Relaxed structures from a DFT study of an adlayer of SiCl on Si/Ti-terminated Ti5Si3(0001)

They can include metastable forms and reference structures, such as a clean host or a free molecule. Learned potentials proposed many of the starting structures, and made any amorphous part.

A slab (Cl15Si51Ti54, net moment 1.1 μB), relaxed in rev-vdW-DF2 with the first 48 atoms held:
120
Lattice="12.894 0 0 -6.447 11.1665 0 0 0 25" pbc="T T F"
Si 6.447 0.807 6
Si 2.525 1.458 6
Si 10.369 1.458 6
Ti 0 1.858 6
Ti 4.838 2.793 6
Ti 8.056 2.793 6
Si 0 4.529 6
Si 3.922 5.18 6
Si 8.972 5.18 6
Ti 6.447 5.58 6
Ti -1.609 6.515 6
Ti 1.609 6.515 6
Si 6.447 8.251 6
Si -2.525 8.902 6
Si 2.525 8.902 6
Ti 0 9.303 6
Ti -4.838 10.237 6
Ti 4.838 10.237 6
Ti 4.298 0 7.276
Ti 8.596 0 7.276
Ti -2.149 3.722 7.276
Ti 2.149 3.722 7.276
Ti -4.298 7.444 7.276
Ti 4.298 7.444 7.276
Ti 1.609 0.929 8.552
Ti 11.285 0.929 8.552
Ti 6.447 1.864 8.552
Si 3.922 2.264 8.552
Si 8.972 2.264 8.552
Si 0 2.915 8.552
Ti 4.838 4.651 8.552
Ti 8.056 4.651 8.552
Ti 0 5.586 8.552
Si -2.525 5.987 8.552
Si 2.525 5.987 8.552
Si 6.447 6.637 8.552
Ti -1.609 8.373 8.552
Ti 1.609 8.373 8.552
Ti 6.447 9.308 8.552
Si -3.922 9.709 8.552
Si 3.922 9.709 8.552
Si 0 10.36 8.552
Ti 4.298 0 9.829
Ti 8.596 0 9.829
Ti -2.149 3.722 9.829
Ti 2.149 3.722 9.829
Ti -4.298 7.444 9.829
Ti 4.298 7.444 9.829
Ti 7.995 2.836 10.972
Ti 6.455 5.524 11.05
Ti -1.506 6.568 11.026
Si 2.542 1.464 11.134
Si 10.318 1.482 11.112
Ti -0.018 1.839 11.057
Ti 4.852 2.808 11.061
Si 0.003 4.495 11.13
Si 3.915 5.194 11.13
Si 9.017 5.211 11.101
Ti 1.605 6.477 11.086
Si 6.435 8.203 11.114
Si -2.554 8.917 11.146
Si 2.522 8.886 11.059
Ti -0.028 9.318 11.072
Ti -4.856 10.234 11.054
Si 6.451 0.795 11.162
Ti 4.865 10.256 11.169
Ti 4.306 0.014 12.435
Ti -2.147 3.75 12.435
Ti 2.154 3.713 12.425
Ti 8.564 7.426 12.443
Ti 4.253 7.537 12.539
Ti 2.206 11.075 12.492
Si 8.894 2.316 13.256
Si -2.418 6.074 13.389
Si 6.38 6.53 13.447
Ti 1.317 8.226 13.397
Ti 1.374 0.784 13.536
Si 3.828 2.205 13.483
Si 0.009 2.936 13.479
Si -3.868 9.701 13.473
Ti 11.143 1.129 13.636
Si 2.531 5.992 13.595
Si -0.019 10.364 13.569
Ti 4.769 4.61 13.669
Ti 8.202 4.723 13.748
Ti 6.588 9.08 13.668
Ti 0.013 5.493 13.771
Ti -1.651 8.446 13.769
Si 4.107 9.832 13.759
Ti 6.404 1.865 13.852
Si 8.209 0.396 14.864
Si 8.716 6.981 14.94
Si 10.377 4.122 14.955
Si 3.075 8.052 15.051
Si 5.901 10.871 15.223
Si 2.911 0.081 15.405
Si 1.519 2.47 15.391
Si 2.844 4.361 15.381
Si 5.222 0.327 15.469
Si 0.04 7.5 15.579
Si 7.689 3.118 15.731
Si 5.298 3.173 15.724
Si 6.542 5.179 15.706
Cl 10.784 2.099 15.882
Cl 7.184 8.345 15.91
Si -1.149 5.462 16.306
Si -2.333 7.468 16.296
Cl 2.364 10.803 16.676
Cl 4.104 7.822 16.787
Cl 2.459 5.236 17.234
Cl 0.779 2.374 17.32
Cl -4.029 10.711 17.342
Cl 5.587 10.702 17.262
Cl -0.714 10.82 17.369
Cl 0.716 7.938 17.512
Cl 4.481 2.696 17.589
Cl 8.293 2.843 17.709
Cl 6.55 5.872 17.683
Cl -0.964 4.854 18.271
Cl -2.769 7.945 18.258

A slab (Cl15Si51Ti54, net moment 1.1 μB), relaxed in rev-vdW-DF2 with the first 48 atoms held:
120
Lattice="12.894 0 0 -6.447 11.1665 0 0 0 25" pbc="T T F"
Si 6.447 0.807 6
Si 2.525 1.458 6
Si 10.369 1.458 6
Ti 0 1.858 6
Ti 4.838 2.793 6
Ti 8.056 2.793 6
Si 0 4.529 6
Si 3.922 5.18 6
Si 8.972 5.18 6
Ti 6.447 5.58 6
Ti -1.609 6.515 6
Ti 1.609 6.515 6
Si 6.447 8.251 6
Si -2.525 8.902 6
Si 2.525 8.902 6
Ti 0 9.303 6
Ti -4.838 10.237 6
Ti 4.838 10.237 6
Ti 4.298 0 7.276
Ti 8.596 0 7.276
Ti -2.149 3.722 7.276
Ti 2.149 3.722 7.276
Ti -4.298 7.444 7.276
Ti 4.298 7.444 7.276
Ti 1.609 0.929 8.552
Ti 11.285 0.929 8.552
Ti 6.447 1.864 8.552
Si 3.922 2.264 8.552
Si 8.972 2.264 8.552
Si 0 2.915 8.552
Ti 4.838 4.651 8.552
Ti 8.056 4.651 8.552
Ti 0 5.586 8.552
Si -2.525 5.987 8.552
Si 2.525 5.987 8.552
Si 6.447 6.637 8.552
Ti -1.609 8.373 8.552
Ti 1.609 8.373 8.552
Ti 6.447 9.308 8.552
Si -3.922 9.709 8.552
Si 3.922 9.709 8.552
Si 0 10.36 8.552
Ti 4.298 0 9.829
Ti 8.596 0 9.829
Ti -2.149 3.722 9.829
Ti 2.149 3.722 9.829
Ti -4.298 7.444 9.829
Ti 4.298 7.444 9.829
Ti 7.994 2.827 10.975
Ti 6.446 5.51 10.976
Ti -1.525 6.563 11.046
Si 2.527 8.903 11.034
Si 2.538 1.465 11.141
Si 10.315 1.478 11.117
Ti -0.019 1.841 11.058
Ti 4.843 2.796 11.09
Si 0.005 4.498 11.132
Si 9.009 5.201 11.108
Ti 1.599 6.501 11.091
Si 6.437 8.194 11.118
Si -2.548 8.921 11.131
Ti -0.017 9.302 11.092
Ti -4.863 10.229 11.06
Ti 4.9 10.273 11.14
Si 6.448 0.787 11.167
Si 3.905 5.192 11.168
Ti -2.151 3.737 12.436
Ti -4.288 7.435 12.436
Ti 4.294 0.011 12.451
Ti 2.157 3.712 12.452
Ti 4.22 7.544 12.518
Ti 2.197 11.05 12.517
Si 8.9 2.293 13.255
Si 6.434 6.561 13.255
Si -2.443 6.035 13.417
Ti 1.395 8.251 13.392
Ti 1.367 0.787 13.548
Si 3.843 2.219 13.509
Si -0.001 2.923 13.494
Si -3.911 9.701 13.495
Ti 11.146 1.089 13.625
Si 2.466 5.979 13.584
Ti 6.52 9.107 13.629
Si -0.034 10.315 13.584
Si 4.052 9.782 13.742
Ti 6.418 1.815 13.849
Ti 4.779 4.652 13.85
Ti 8.135 4.697 13.783
Ti -0.006 5.473 13.768
Ti -1.7 8.423 13.758
Si 8.201 0.352 14.883
Si 4.403 6.926 14.885
Si 10.318 4.068 14.956
Si 8.677 6.904 14.955
Si 5.837 10.816 15.243
Si 2.901 0.069 15.41
Si 1.51 2.477 15.409
Si 5.215 0.269 15.466
Si 2.841 4.381 15.468
Si -0.134 7.368 15.537
Si 5.306 3.065 15.77
Si 7.686 3.065 15.773
Si 6.498 5.128 15.774
Cl 10.765 2.048 15.869
Cl 7.152 8.299 15.874
Si -1.233 5.379 16.335
Si -2.407 7.41 16.332
Cl 4.034 7.847 16.671
Cl 2.367 10.739 16.67
Cl 0.753 2.333 17.331
Cl 0.828 7.923 17.282
Cl -4.05 10.654 17.332
Cl 5.57 10.66 17.291
Cl 2.485 5.174 17.358
Cl -0.723 10.731 17.357
Cl 4.469 2.58 17.625
Cl 8.314 2.766 17.742
Cl 6.552 5.816 17.745
Cl -0.971 4.827 18.303
Cl -2.753 7.913 18.301

A slab (Cl15Si51Ti54, net moment 1.1 μB), relaxed in rev-vdW-DF2 with the first 48 atoms held:
120
Lattice="12.894 0 0 -6.447 11.1665 0 0 0 25" pbc="T T F"
Si 6.447 0.807 6
Si 2.525 1.458 6
Si 10.369 1.458 6
Ti 0 1.858 6
Ti 4.838 2.793 6
Ti 8.056 2.793 6
Si 0 4.529 6
Si 3.922 5.18 6
Si 8.972 5.18 6
Ti 6.447 5.58 6
Ti -1.609 6.515 6
Ti 1.609 6.515 6
Si 6.447 8.251 6
Si -2.525 8.902 6
Si 2.525 8.902 6
Ti 0 9.303 6
Ti -4.838 10.237 6
Ti 4.838 10.237 6
Ti 4.298 0 7.276
Ti 8.596 0 7.276
Ti -2.149 3.722 7.276
Ti 2.149 3.722 7.276
Ti -4.298 7.444 7.276
Ti 4.298 7.444 7.276
Ti 1.609 0.929 8.552
Ti 11.285 0.929 8.552
Ti 6.447 1.864 8.552
Si 3.922 2.264 8.552
Si 8.972 2.264 8.552
Si 0 2.915 8.552
Ti 4.838 4.651 8.552
Ti 8.056 4.651 8.552
Ti 0 5.586 8.552
Si -2.525 5.987 8.552
Si 2.525 5.987 8.552
Si 6.447 6.637 8.552
Ti -1.609 8.373 8.552
Ti 1.609 8.373 8.552
Ti 6.447 9.308 8.552
Si -3.922 9.709 8.552
Si 3.922 9.709 8.552
Si 0 10.36 8.552
Ti 4.298 0 9.829
Ti 8.596 0 9.829
Ti -2.149 3.722 9.829
Ti 2.149 3.722 9.829
Ti -4.298 7.444 9.829
Ti 4.298 7.444 9.829
Ti 8 2.821 10.986
Ti 6.444 5.518 10.986
Ti -1.548 6.55 11.015
Si 2.547 1.47 11.145
Si 10.321 1.474 11.113
Ti -0.012 1.837 11.056
Ti 4.851 2.8 11.085
Si 0.007 4.501 11.097
Si 9.005 5.199 11.12
Ti 1.591 6.512 11.083
Si 6.437 8.201 11.115
Si -2.545 8.921 11.095
Si 2.528 8.904 11.077
Ti -0.011 9.289 11.083
Ti -4.862 10.237 11.058
Ti 4.895 10.27 11.146
Si 6.456 0.782 11.169
Si 3.904 5.2 11.171
Ti 4.304 0.004 12.448
Ti -2.136 3.725 12.428
Ti 2.155 3.724 12.448
Ti -4.29 7.453 12.428
Ti 4.242 7.551 12.542
Ti 2.214 11.065 12.541
Si 8.91 2.299 13.276
Si 6.445 6.566 13.275
Si -2.472 6.018 13.373
Si 3.845 2.22 13.499
Si 0.02 2.917 13.499
Si -3.905 9.721 13.5
Ti 1.385 0.797 13.555
Ti 11.162 1.103 13.63
Ti -0.035 5.46 13.645
Si 2.447 5.989 13.562
Ti 1.561 8.345 13.627
Ti -1.724 8.402 13.63
Ti 6.54 9.113 13.633
Si -0.034 10.292 13.561
Ti 6.423 1.825 13.848
Ti 4.792 4.65 13.849
Ti 8.146 4.703 13.783
Si 4.076 9.796 13.767
Si 8.181 0.358 14.905
Si 10.346 4.069 14.937
Si 4.401 6.905 14.907
Si 8.692 6.927 14.935
Si 5.86 10.828 15.241
Si -0.251 7.302 15.331
Si 2.925 0.092 15.417
Si 5.243 0.255 15.444
Si 1.543 2.486 15.416
Si 2.844 4.411 15.446
Si 5.322 3.073 15.773
Si 7.703 3.085 15.775
Si 6.524 5.131 15.776
Cl 10.833 2.095 15.872
Cl 7.229 8.333 15.876
Si -1.209 5.385 16.324
Si -2.392 7.422 16.323
Cl 1.348 8.22 16.297
Cl 4.281 7.815 16.744
Cl 2.462 10.967 16.742
Cl 0.804 2.362 17.348
Cl 2.426 5.273 17.309
Cl -0.668 10.626 17.307
Cl -3.998 10.678 17.349
Cl 5.632 10.696 17.296
Cl 4.473 2.581 17.624
Cl 8.37 2.857 17.743
Cl 6.658 5.818 17.746
Cl -0.905 4.887 18.301
Cl -2.678 7.932 18.299

A slab (Cl16Si52Ti54, net moment 1.1 μB), relaxed in rev-vdW-DF2 with the first 48 atoms held:
122
Lattice="12.894 0 0 -6.447 11.1665 0 0 0 25" pbc="T T F"
Si 6.447 0.807 6
Si 2.525 1.458 6
Si 10.369 1.458 6
Ti 0 1.858 6
Ti 4.838 2.793 6
Ti 8.056 2.793 6
Si 0 4.529 6
Si 3.922 5.18 6
Si 8.972 5.18 6
Ti 6.447 5.58 6
Ti -1.609 6.515 6
Ti 1.609 6.515 6
Si 6.447 8.251 6
Si -2.525 8.902 6
Si 2.525 8.902 6
Ti 0 9.303 6
Ti -4.838 10.237 6
Ti 4.838 10.237 6
Ti 4.298 0 7.276
Ti 8.596 0 7.276
Ti -2.149 3.722 7.276
Ti 2.149 3.722 7.276
Ti -4.298 7.444 7.276
Ti 4.298 7.444 7.276
Ti 1.609 0.929 8.552
Ti 11.285 0.929 8.552
Ti 6.447 1.864 8.552
Si 3.922 2.264 8.552
Si 8.972 2.264 8.552
Si 0 2.915 8.552
Ti 4.838 4.651 8.552
Ti 8.056 4.651 8.552
Ti 0 5.586 8.552
Si -2.525 5.987 8.552
Si 2.525 5.987 8.552
Si 6.447 6.637 8.552
Ti -1.609 8.373 8.552
Ti 1.609 8.373 8.552
Ti 6.447 9.308 8.552
Si -3.922 9.709 8.552
Si 3.922 9.709 8.552
Si 0 10.36 8.552
Ti 4.298 0 9.829
Ti 8.596 0 9.829
Ti -2.149 3.722 9.829
Ti 2.149 3.722 9.829
Ti -4.298 7.444 9.829
Ti 4.298 7.444 9.829
Ti 4.834 2.801 11.04
Ti 7.996 2.817 11.004
Si 6.441 0.792 11.144
Si 2.526 1.452 11.138
Si 10.329 1.494 11.102
Ti -0.026 1.853 11.056
Si -0.007 4.507 11.126
Si 3.906 5.195 11.113
Si 9.005 5.203 11.072
Ti 6.439 5.528 11.069
Ti 1.597 6.491 11.068
Ti -1.529 6.558 11.057
Si 6.451 8.205 11.109
Si -2.552 8.902 11.146
Si 2.553 8.903 11.054
Ti -0.018 9.306 11.064
Ti -4.85 10.218 11.051
Ti 4.89 10.269 11.15
Ti 2.127 3.71 12.391
Ti -2.155 11.15 12.411
Ti -2.169 3.787 12.461
Ti 8.589 7.383 12.476
Ti 4.31 7.519 12.539
Ti 2.204 11.137 12.459
Si 3.768 2.171 13.428
Si 8.869 2.396 13.352
Ti 1.393 8.27 13.37
Ti 1.348 0.775 13.55
Si 0.003 2.929 13.469
Si 2.57 5.993 13.51
Si -2.301 6.137 13.491
Si 6.425 6.487 13.525
Si -3.899 9.7 13.461
Si 0.015 10.391 13.509
Ti 11.108 1.144 13.639
Ti 4.763 4.563 13.586
Ti 6.536 9.075 13.656
Si 4.075 9.855 13.695
Ti 6.338 1.858 13.761
Ti 0.112 5.506 13.8
Ti -1.604 8.524 13.833
Ti 8.368 4.825 14.083
Si 8.207 0.442 14.81
Si -2.036 4.029 14.891
Si -4.015 7.409 14.899
Si 3.196 8.007 14.961
Si 5.856 10.859 15.208
Si 2.783 4.385 15.281
Si 2.89 0.063 15.404
Si 5.198 0.243 15.371
Si 1.5 2.474 15.39
Si 5.167 3.088 15.63
Si 0.32 7.644 15.554
Si 7.543 2.983 15.73
Si 6.363 5.106 15.697
Cl 10.821 2.181 16.027
Cl 7.256 8.329 16.021
Si 9.489 5.491 16.279
Si -0.83 5.579 16.299
Si -2.071 7.691 16.305
Cl 2.432 10.81 16.573
Cl 4.118 7.978 16.762
Cl 2.589 5.302 17.145
Cl 5.615 10.743 17.269
Cl -0.643 10.867 17.287
Cl 0.835 2.396 17.352
Cl -4.009 10.737 17.366
Cl 4.349 2.609 17.486
Cl 0.912 8.057 17.52
Cl 6.062 5.771 17.645
Cl 7.911 2.456 17.707
Cl -0.518 5.083 18.273
Cl 9.137 5.29 18.281
Cl -2.36 8.209 18.275

A slab (Cl16Si52Ti54, net moment 1.1 μB), relaxed in rev-vdW-DF2 with the first 48 atoms held:
122
Lattice="12.894 0 0 -6.447 11.1665 0 0 0 25" pbc="T T F"
Si 6.447 0.807 6
Si 2.525 1.458 6
Si 10.369 1.458 6
Ti 0 1.858 6
Ti 4.838 2.793 6
Ti 8.056 2.793 6
Si 0 4.529 6
Si 3.922 5.18 6
Si 8.972 5.18 6
Ti 6.447 5.58 6
Ti -1.609 6.515 6
Ti 1.609 6.515 6
Si 6.447 8.251 6
Si -2.525 8.902 6
Si 2.525 8.902 6
Ti 0 9.303 6
Ti -4.838 10.237 6
Ti 4.838 10.237 6
Ti 4.298 0 7.276
Ti 8.596 0 7.276
Ti -2.149 3.722 7.276
Ti 2.149 3.722 7.276
Ti -4.298 7.444 7.276
Ti 4.298 7.444 7.276
Ti 1.609 0.929 8.552
Ti 11.285 0.929 8.552
Ti 6.447 1.864 8.552
Si 3.922 2.264 8.552
Si 8.972 2.264 8.552
Si 0 2.915 8.552
Ti 4.838 4.651 8.552
Ti 8.056 4.651 8.552
Ti 0 5.586 8.552
Si -2.525 5.987 8.552
Si 2.525 5.987 8.552
Si 6.447 6.637 8.552
Ti -1.609 8.373 8.552
Ti 1.609 8.373 8.552
Ti 6.447 9.308 8.552
Si -3.922 9.709 8.552
Si 3.922 9.709 8.552
Si 0 10.36 8.552
Ti 4.298 0 9.829
Ti 8.596 0 9.829
Ti -2.149 3.722 9.829
Ti 2.149 3.722 9.829
Ti -4.298 7.444 9.829
Ti 4.298 7.444 9.829
Ti 7.992 2.811 10.997
Ti 6.43 5.516 10.998
Si 2.552 8.918 11.034
Si 2.518 1.454 11.149
Si 10.322 1.491 11.11
Ti -0.031 1.855 11.053
Ti 4.825 2.786 11.072
Si -0.005 4.509 11.134
Si 8.998 5.195 11.058
Ti -1.549 6.55 11.082
Ti 1.593 6.516 11.08
Si 6.453 8.193 11.11
Si -2.545 8.908 11.134
Ti -0.007 9.289 11.081
Ti -4.856 10.212 11.053
Ti 4.92 10.285 11.117
Si 6.441 0.782 11.153
Si 3.898 5.186 11.153
Ti 2.127 3.714 12.425
Ti -2.167 11.152 12.423
Ti -2.179 3.782 12.452
Ti -4.262 7.388 12.453
Ti 4.276 7.519 12.493
Ti 2.203 11.109 12.494
Si 8.874 2.368 13.327
Si 6.488 6.501 13.33
Ti 1.465 8.29 13.384
Si 3.777 2.181 13.466
Si -0.018 2.909 13.47
Si 2.513 5.996 13.522
Si -2.33 6.099 13.521
Si -3.937 9.697 13.47
Si 0.001 10.344 13.523
Ti 1.34 0.774 13.569
Ti 11.106 1.086 13.629
Ti 6.494 9.075 13.629
Si 4.035 9.774 13.685
Ti 6.357 1.816 13.781
Ti 4.752 4.596 13.781
Ti 0.093 5.471 13.84
Ti -1.662 8.511 13.84
Ti 8.273 4.776 14.139
Si 8.198 0.401 14.839
Si 4.446 6.899 14.839
Si -2.11 3.957 14.884
Si -4.075 7.357 14.886
Si 5.797 10.791 15.223
Si 2.881 0.033 15.41
Si 5.193 0.161 15.374
Si 1.469 2.477 15.411
Si 2.736 4.415 15.373
Si 0.087 7.495 15.527
Si 5.165 2.982 15.701
Si 7.52 2.914 15.819
Si 6.284 5.054 15.819
Cl 10.769 2.105 16.012
Cl 7.21 8.273 16.013
Si 9.416 5.436 16.293
Si -0.925 5.464 16.329
Si -2.177 7.633 16.33
Cl 4.042 7.912 16.567
Cl 2.426 10.71 16.566
Cl 2.565 5.211 17.291
Cl 0.959 7.998 17.342
Cl 5.571 10.66 17.287
Cl -0.652 10.783 17.292
Cl 0.766 2.336 17.358
Cl -4.041 10.663 17.357
Cl 4.283 2.473 17.52
Cl 7.928 2.35 17.781
Cl 5.998 5.69 17.781
Cl -0.561 5.05 18.307
Cl 9.086 5.246 18.303
Cl -2.354 8.156 18.308
